{"formula": "Sr2FeCuO4", "sg": "Amm2, orthorhombic", "case": "1/1 superlattice", "xc": "DFT-PBEsol", "volume [Å3/atom]": 14}
{"formula": "delafossite CuAlO2", "sg": "R-3m, rhombohedral", "xc": "TASK", "theoretical bandgap energy [eV]": 2.7}